Q: What does r2SCAN meta-GGA give for InScN2 in P-3m1 (remark: without LO-TO splitting)?
A: The highest zone-center phonon is 572 cm⁻¹.

Task: estimate the SevenNet-l3i5 (machine-learned potential) result for KAg2PSe4 in I222 (remark: without LO-TO splitting).
Answer: highest zone-center phonon 367 cm⁻¹